## CdHg3Mg4S2Se6 [Cm], +2% [010] uniaxial strain, lateral dimensions fixed
PBEsol results
remark: doubtful: the gap is so narrow that the bands may be inverted
electron effective mass: 0.05 m0

## 4H-ZnS, [0001]–[1-100] shear strain: +1.8%
r2SCAN results
electron effective mass: 0.20 m0
experiment: unstrained ZnS (phase not stated): electron mass = 0.28 m_e (300 K)

## BeMg2SSe2 [Imm2]
HSE06 results
computed minimum direct band gap: 3.770 eV

## AgFeIr2 [Fm-3m]
PBEsol+SOC results
magnetic moment per atom: 0.85 Bohr magnetons per atom